compound, symmetry, theory, elastic stiffness coefficient c33 [GPa], elastic stiffness coefficient c44 [GPa], isotropic Poisson ratio (VRH), aggregate compressional wave velocity VP [km s⁻¹], transverse sound velocity vt of the polycrystalline aggregate [km s⁻¹], Debye temperature from elastic wave velocities [K]
Ca1 Cu6 Ge2, P4/mmm, DFT-r2SCAN, 160.3, 63.31, 0.316, 4.783, 2.479, 337.1
ordered Al0.5Ga0.5N, P-3m1, DFT-r2SCAN, 635.3, 167.7, 0.201, 9.404, 5.752, 915.1
Ag6 In1 Sb1, I4/mmm, DFT-HSE06, 99.62, 33.40, 0.386, 3.260, 1.406, 175.5
BaHfP2, R-3m, DFT-r2SCAN, 157.3, 61.44, 0.239, 4.713, 2.761, 313.5